| Formula | Space group | Case | Functional | Lowest zone-center optical phonon frequency (negative if imaginary) [cm-1] |
|---|---|---|---|---|
| TiO2 | P3221 | (0001) in-plane biaxial strain of +1.6% | rev-vdW-DF2 | -65.91 |
| Al5GaP6 | P31m | - | PET-MAD-S 1.6 (machine-learned potential) | 104.6 |
| trigonal Se | - | (0001) in-plane biaxial strain of +0.5% | PBE+D3(BJ) | 123.8 |
| InCl3 | - | sheet | PET-MAD-S 1.6 (machine-learned potential) | 66.85 |